Formula	Symmetry	Case	Theory	m_h* (harmonic average over directions) [m_0]
GeP	-	2D form, strained -0.5% along both in-plane axes	GLLB-SC	0.452
ordered TlCl0.5Br0.5	P4/mmm	-	r2SCAN+rVV10	0.362